## La$_{2}$BiO$_{2}$ (101) deposited on cubic ZnS (110)
r²SCAN+rVV10 with HSE06 band edges results
remark: this method failed a lab check: a barrier's change between two metals on one substrate
electron injection barrier: 0.887 eV
hole injection barrier: 2.52 eV

## Pt (111) deposited on La$_{2}$O$_{2}$S (0001), lattice match 3
r²SCAN+rVV10 with HSE06 band edges results
remark: this method failed a lab check: a barrier's change between two metals on one substrate
electron injection barrier: 2.33 eV
hole injection barrier: 1.75 eV